Computed values

Compound	Space group	Method	Result
Ba1 O16 V8	P-1	r2SCAN+U	modulus of rigidity (G) 52 GPa; Young modulus 140 GPa
Bi4 O19 Ru6	P1	r2SCAN	density 8.00 g/cm³; energy relative to competing phases 77 meV/atom; E_coh 4.62 eV/atom